DFT (LDA) predicts that a neutral H interstitial in Hf3TiO8 in I-42m (24-atom cell, from the pure elements) (remark: doubtful: it includes the strain energy of another functional's geometry) has a defect formation energy of 1.6 eV.
DFT-PBEsol gives a substitutional Sn impurity at the In site in rhombohedral InAl3O6 in R3 (on 1 of 4 sublattice sites) a net spin moment of the cell of 0.924 μB and a largest spin moment on one atom of 0.311 μB.